Relaxed structures from a DFT study of CH3OH adsorbed on Ru(0001) precovered with 5.9 Cl per nm²

They can include metastable forms and reference structures, such as a clean host or a free molecule. Learned potentials proposed many of the starting structures, and made any amorphous part.

A slab (CCl6H4ORu64), relaxed in rev-vdW-DF2 with the first 32 atoms held:
76
Lattice="10.8425 0 0 -5.4212 9.3898 0 0 0 25" pbc="T T F"
Ru 0 1.565 6
Ru 2.711 1.565 6
Ru 5.421 1.565 6
Ru 8.132 1.565 6
Ru -1.355 3.912 6
Ru 1.355 3.912 6
Ru 4.066 3.912 6
Ru 6.777 3.912 6
Ru -2.711 6.26 6
Ru 0 6.26 6
Ru 2.711 6.26 6
Ru 5.421 6.26 6
Ru -4.066 8.607 6
Ru -1.355 8.607 6
Ru 1.355 8.607 6
Ru 4.066 8.607 6
Ru 1.355 0.783 8.138
Ru 4.066 0.783 8.138
Ru 6.777 0.783 8.138
Ru 9.487 0.783 8.138
Ru 0 3.13 8.138
Ru 2.711 3.13 8.138
Ru 5.421 3.13 8.138
Ru 8.132 3.13 8.138
Ru -1.355 5.477 8.138
Ru 1.355 5.477 8.138
Ru 4.066 5.477 8.138
Ru 6.777 5.477 8.138
Ru -2.711 7.825 8.138
Ru 0 7.825 8.138
Ru 2.711 7.825 8.138
Ru 5.421 7.825 8.138
Ru 1.357 3.911 10.248
Ru -0.008 1.567 10.279
Ru 2.718 1.558 10.267
Ru 5.432 1.555 10.287
Ru 8.133 1.567 10.293
Ru -1.355 3.903 10.283
Ru 4.072 3.903 10.263
Ru 6.794 3.903 10.274
Ru -2.708 6.253 10.276
Ru 0.006 6.257 10.268
Ru 2.706 6.269 10.275
Ru 5.434 6.263 10.266
Ru -4.062 8.601 10.276
Ru -1.344 8.611 10.268
Ru 1.364 8.607 10.286
Ru 4.071 8.605 10.255
Ru 1.383 0.781 12.315
Ru 4.026 0.801 12.335
Ru 9.489 0.754 12.329
Ru 0.031 3.15 12.324
Ru 2.687 3.143 12.303
Ru 5.416 3.149 12.311
Ru -1.357 5.489 12.312
Ru 1.361 5.46 12.316
Ru 4.089 5.47 12.295
Ru 6.748 5.464 12.323
Ru -2.701 7.801 12.317
Ru -0.003 7.79 12.32
Ru 2.735 7.833 12.332
Ru 5.407 7.837 12.325
Ru 6.747 0.765 12.353
Ru 8.153 3.128 12.37
Cl 1.402 3.984 14.276
Cl 5.375 4.731 14.261
Cl -1.281 6.914 14.288
Cl 4.124 8.598 14.278
Cl 2.635 0.647 14.385
O 8.038 3.119 14.548
Cl 6.375 0.681 14.703
H 7.46 2.326 14.758
H -1.012 2.353 15.349
H -1.232 4.138 15.392
C -1.731 3.171 15.511
H 8.674 3.098 16.517

A slab (CCl6H4ORu64), relaxed in rev-vdW-DF2 with the first 32 atoms held:
76
Lattice="10.8425 0 0 -5.4212 9.3898 0 0 0 25" pbc="T T F"
Ru 0 1.565 6
Ru 2.711 1.565 6
Ru 5.421 1.565 6
Ru 8.132 1.565 6
Ru -1.355 3.912 6
Ru 1.355 3.912 6
Ru 4.066 3.912 6
Ru 6.777 3.912 6
Ru -2.711 6.26 6
Ru 0 6.26 6
Ru 2.711 6.26 6
Ru 5.421 6.26 6
Ru -4.066 8.607 6
Ru -1.355 8.607 6
Ru 1.355 8.607 6
Ru 4.066 8.607 6
Ru 1.355 0.783 8.138
Ru 4.066 0.783 8.138
Ru 6.777 0.783 8.138
Ru 9.487 0.783 8.138
Ru 0 3.13 8.138
Ru 2.711 3.13 8.138
Ru 5.421 3.13 8.138
Ru 8.132 3.13 8.138
Ru -1.355 5.477 8.138
Ru 1.355 5.477 8.138
Ru 4.066 5.477 8.138
Ru 6.777 5.477 8.138
Ru -2.711 7.825 8.138
Ru 0 7.825 8.138
Ru 2.711 7.825 8.138
Ru 5.421 7.825 8.138
Ru 0 1.564 10.266
Ru 2.706 1.57 10.266
Ru 5.438 1.571 10.282
Ru 8.132 1.558 10.285
Ru -1.338 3.912 10.27
Ru 1.354 3.916 10.291
Ru 4.071 3.907 10.266
Ru 6.772 3.906 10.278
Ru -2.706 6.255 10.266
Ru 0.007 6.256 10.296
Ru 2.704 6.254 10.277
Ru 5.432 6.258 10.258
Ru -4.059 8.603 10.26
Ru -1.344 8.587 10.268
Ru 1.356 8.609 10.266
Ru 4.07 8.613 10.269
Ru 1.366 0.76 12.312
Ru 4.052 0.76 12.285
Ru 6.771 0.756 12.344
Ru 9.515 0.806 12.335
Ru -0.003 3.092 12.337
Ru 2.74 3.139 12.323
Ru 5.381 3.142 12.348
Ru 8.117 3.146 12.313
Ru -1.378 5.472 12.328
Ru 4.088 5.5 12.299
Ru 6.794 5.474 12.319
Ru -2.711 7.841 12.316
Ru 0.029 7.84 12.34
Ru 2.73 7.831 12.318
Ru 5.417 7.811 12.306
Ru 1.35 5.461 12.367
Cl 8.062 4.782 14.277
Cl 4.193 7.074 14.272
Cl -2.786 9.286 14.279
Cl -0.657 1.927 14.399
Cl 4.008 3.179 14.436
Cl 0.823 8.932 14.39
O 1.563 5.423 14.57
H 2.243 4.746 14.78
H -0.169 6.216 15.328
H -0.015 4.441 15.564
C 0.52 5.401 15.575
H 0.978 5.583 16.557

A slab (CCl6H4ORu64), relaxed in rev-vdW-DF2 with the first 32 atoms held:
76
Lattice="10.8425 0 0 -5.4212 9.3898 0 0 0 25" pbc="T T F"
Ru 0 1.565 6
Ru 2.711 1.565 6
Ru 5.421 1.565 6
Ru 8.132 1.565 6
Ru -1.355 3.912 6
Ru 1.355 3.912 6
Ru 4.066 3.912 6
Ru 6.777 3.912 6
Ru -2.711 6.26 6
Ru 0 6.26 6
Ru 2.711 6.26 6
Ru 5.421 6.26 6
Ru -4.066 8.607 6
Ru -1.355 8.607 6
Ru 1.355 8.607 6
Ru 4.066 8.607 6
Ru 1.355 0.783 8.138
Ru 4.066 0.783 8.138
Ru 6.777 0.783 8.138
Ru 9.487 0.783 8.138
Ru 0 3.13 8.138
Ru 2.711 3.13 8.138
Ru 5.421 3.13 8.138
Ru 8.132 3.13 8.138
Ru -1.355 5.477 8.138
Ru 1.355 5.477 8.138
Ru 4.066 5.477 8.138
Ru 6.777 5.477 8.138
Ru -2.711 7.825 8.138
Ru 0 7.825 8.138
Ru 2.711 7.825 8.138
Ru 5.421 7.825 8.138
Ru 0.011 1.569 10.262
Ru 2.715 1.568 10.267
Ru 5.428 1.564 10.276
Ru 8.126 1.567 10.266
Ru -1.348 3.919 10.27
Ru 1.365 3.923 10.291
Ru 4.061 3.912 10.271
Ru 6.785 3.912 10.269
Ru -2.699 6.257 10.271
Ru 0.01 6.25 10.289
Ru 2.711 6.259 10.294
Ru 5.421 6.259 10.269
Ru -4.061 8.602 10.255
Ru -1.351 8.595 10.283
Ru 1.361 8.605 10.259
Ru 4.062 8.591 10.278
Ru 1.354 0.754 12.308
Ru 4.051 0.811 12.321
Ru 6.775 0.764 12.325
Ru 9.485 0.806 12.296
Ru -0.013 3.114 12.312
Ru 2.72 3.087 12.336
Ru 5.442 3.15 12.309
Ru 8.158 3.111 12.322
Ru -1.372 5.505 12.342
Ru 4.097 5.476 12.328
Ru 6.769 5.471 12.301
Ru -2.749 7.831 12.324
Ru 0.032 7.835 12.322
Ru 2.694 7.842 12.34
Ru 5.431 7.837 12.318
Ru 1.374 5.457 12.369
Cl 9.482 2.32 14.263
Cl 5.491 4.796 14.274
Cl -4.18 8.594 14.287
Cl 1.36 8.668 14.29
Cl 3.445 1.976 14.395
O 1.249 5.267 14.528
Cl -1.61 5.934 14.672
H 0.337 5.56 14.809
H 2.797 6.391 15.394
H 2.9 4.605 15.573
C 2.224 5.469 15.57
H 1.698 5.532 16.532

A slab (CCl6H4ORu64), relaxed in rev-vdW-DF2 with the first 32 atoms held:
76
Lattice="10.8425 0 0 -5.4212 9.3898 0 0 0 25" pbc="T T F"
Ru 0 1.565 6
Ru 2.711 1.565 6
Ru 5.421 1.565 6
Ru 8.132 1.565 6
Ru -1.355 3.912 6
Ru 1.355 3.912 6
Ru 4.066 3.912 6
Ru 6.777 3.912 6
Ru -2.711 6.26 6
Ru 0 6.26 6
Ru 2.711 6.26 6
Ru 5.421 6.26 6
Ru -4.066 8.607 6
Ru -1.355 8.607 6
Ru 1.355 8.607 6
Ru 4.066 8.607 6
Ru 1.355 0.783 8.138
Ru 4.066 0.783 8.138
Ru 6.777 0.783 8.138
Ru 9.487 0.783 8.138
Ru 0 3.13 8.138
Ru 2.711 3.13 8.138
Ru 5.421 3.13 8.138
Ru 8.132 3.13 8.138
Ru -1.355 5.477 8.138
Ru 1.355 5.477 8.138
Ru 4.066 5.477 8.138
Ru 6.777 5.477 8.138
Ru -2.711 7.825 8.138
Ru 0 7.825 8.138
Ru 2.711 7.825 8.138
Ru 5.421 7.825 8.138
Ru 0.009 1.551 10.269
Ru 2.712 1.564 10.268
Ru 5.429 1.565 10.265
Ru 8.135 1.565 10.266
Ru -1.354 3.921 10.266
Ru 1.368 3.92 10.281
Ru 4.063 3.906 10.267
Ru 6.779 3.906 10.262
Ru 0.012 6.248 10.289
Ru -2.702 6.26 10.271
Ru 2.701 6.259 10.29
Ru 5.43 6.266 10.27
Ru -4.06 8.608 10.291
Ru -1.36 8.604 10.268
Ru 1.369 8.6 10.272
Ru 4.068 8.599 10.268
Ru 1.391 0.801 12.34
Ru 4.092 0.775 12.314
Ru 6.765 0.778 12.314
Ru 9.482 0.795 12.32
Ru -0.029 3.131 12.291
Ru 2.707 3.086 12.327
Ru 5.424 3.145 12.314
Ru 8.145 3.124 12.315
Ru 4.076 5.45 12.305
Ru -1.381 5.509 12.336
Ru 6.764 5.46 12.314
Ru -2.71 7.792 12.337
Ru 0.024 7.842 12.304
Ru 2.748 7.832 12.346
Ru 5.402 7.842 12.335
Ru 1.355 5.469 12.372
Cl 5.487 0.069 14.279
Cl 9.407 2.452 14.282
Cl 5.374 4.615 14.281
Cl 2.09 2.006 14.44
Cl -2.103 6.601 14.397
Cl 4.093 8.049 14.386
O 1.194 5.139 14.55
H 1.485 4.223 14.752
H 1.11 7.008 15.391
C 1.501 6.02 15.656
H 2.587 6.079 15.815
H 0.992 5.646 16.555

A slab (CCl6H4ORu64), relaxed in rev-vdW-DF2 with the first 32 atoms held:
76
Lattice="10.8425 0 0 -5.4212 9.3898 0 0 0 25" pbc="T T F"
Ru 0 1.565 6
Ru 2.711 1.565 6
Ru 5.421 1.565 6
Ru 8.132 1.565 6
Ru -1.355 3.912 6
Ru 1.355 3.912 6
Ru 4.066 3.912 6
Ru 6.777 3.912 6
Ru -2.711 6.26 6
Ru 0 6.26 6
Ru 2.711 6.26 6
Ru 5.421 6.26 6
Ru -4.066 8.607 6
Ru -1.355 8.607 6
Ru 1.355 8.607 6
Ru 4.066 8.607 6
Ru 1.355 0.783 8.138
Ru 4.066 0.783 8.138
Ru 6.777 0.783 8.138
Ru 9.487 0.783 8.138
Ru 0 3.13 8.138
Ru 2.711 3.13 8.138
Ru 5.421 3.13 8.138
Ru 8.132 3.13 8.138
Ru -1.355 5.477 8.138
Ru 1.355 5.477 8.138
Ru 4.066 5.477 8.138
Ru 6.777 5.477 8.138
Ru -2.711 7.825 8.138
Ru 0 7.825 8.138
Ru 2.711 7.825 8.138
Ru 5.421 7.825 8.138
Ru 0.007 1.566 10.26
Ru 2.723 1.562 10.284
Ru 5.424 1.561 10.257
Ru 8.131 1.558 10.273
Ru -1.352 3.903 10.252
Ru 1.369 3.903 10.278
Ru 4.069 3.918 10.288
Ru 6.771 3.91 10.281
Ru -2.705 6.261 10.265
Ru -0.002 6.26 10.266
Ru 2.729 6.253 10.277
Ru 5.42 6.256 10.287
Ru -4.053 8.604 10.272
Ru -1.359 8.614 10.281
Ru 1.365 8.609 10.269
Ru 4.066 8.605 10.276
Ru 1.341 0.769 12.314
Ru 4.09 0.788 12.335
Ru 6.766 0.795 12.328
Ru 9.497 0.77 12.313
Ru -0.02 3.147 12.312
Ru 2.685 3.114 12.347
Ru 5.421 3.1 12.324
Ru 8.157 3.138 12.316
Ru -1.357 5.439 12.306
Ru 1.359 5.498 12.302
Ru 6.801 5.508 12.323
Ru -2.714 7.791 12.335
Ru 0.011 7.811 12.307
Ru 2.681 7.815 12.326
Ru 5.409 7.847 12.312
Ru 4.082 5.483 12.369
Cl -0.055 0.129 14.281
Cl 5.482 1.548 14.277
Cl -1.36 3.857 14.281
Cl 1.306 7.069 14.267
Cl -3.439 6.704 14.387
O 4.234 5.245 14.53
Cl 2.308 3.021 14.697
H 3.648 4.467 14.761
H 4.482 7.168 15.257
C 4.263 6.168 15.642
H 3.288 6.17 16.149
H 5.056 5.858 16.338
